First-principles data

1. rhombohedral Li3Mn4O7 [R3]: r²SCAN maximum magnetic moment on an individual atom 4.08 μ_B, magnetization 0.64 T, energy gain of the FM state over the most stable alternative spin configuration -7 meV per magnetic atom
2. Li2CuO2(O2) [C2/m]: PBE maximum magnetic moment on an individual atom 0.35 μ_B, magnetization 0.17 T, magnitude of the spin polarization at the Fermi level 94 %, energy gain of the FM state over the most stable alternative spin configuration 1 meV per magnetic atom